Calculated properties

La2RhSn4 in Amm2, (110) surface, 6.5 Å film by PBEsol -> density of states N(E) averaged over approximately E_F ± 0.2 eV 0.483 states/eV per atom
orthorhombic Sc2InN3 (100) in #59, 9.6 Å slab by BEEF-vdW -> ionization energy 4.28 eV